Simulation summary

[r2SCAN meta-GGA] CaBa3Se4 in Cmmm, orthorhombic, As_Se center (next to 5 Ba and 1 Ca), 1 in 16: theoretical largest spacing between adjacent energy levels near the Fermi level = 1.165 eV, theoretical HOMO-LUMO energy gap ΔEHL = 0.325 eV
[HSE06 hybrid DFT] AlCo2Si, film, in (110) orientation,, about 8 Å thick (on the ordered crystal's own axes), with Ga for the outermost Al: theoretical VBM–CBM gap = 0.00 eV
[HSE06+D3(BJ)] PtSn2S3Se3 in P3m1, trigonal, Sb_Sn center (site 2 of 2), 1 in 8: substitution energy = 1.16 eV
[DFT (PBEsol)] CoNi5PdSb in I212121: net spin moment = 0.50 μ_B/atom